First-principles data

1. RaCdSiTe4 (Ama2): r²SCAN+rVV10 magnetic moment per atom 0.00 Bohr magnetons per atom
2. TiLi3NaTeSe3 (#62), spin-paired calculation: r²SCAN+rVV10 formation energy -1.27 eV/atom